When Be(OH)F (Pna21) is calculated with r²SCAN+rVV10, the formation energy per atom is -2.51 eV per atom.

When trigonal CaZr2I4Cl2 (P-3m1) is calculated with r²SCAN+rVV10, the formation energy per atom is -1.59 eV per atom.

When monoclinic Be(N3)Br (P2/c) is calculated with r²SCAN+rVV10, the formation energy per atom is -0.28 eV per atom.

When NbO2Br (P21/m) is calculated with HSE06+D3, the formation energy per atom is -2.17 eV per atom.